DFT results

HfAl2SrO6 (space group P4/mmm, No. 123) (under 6 GPa) was studied in DFT-PBE, where its effective mass of electrons equals 0.58 mₑ.

Within PW91, double perovskite WZnSr2O6 (space group P21/c, No. 14) is found to have a calculated energy band gap of 3.17 eV.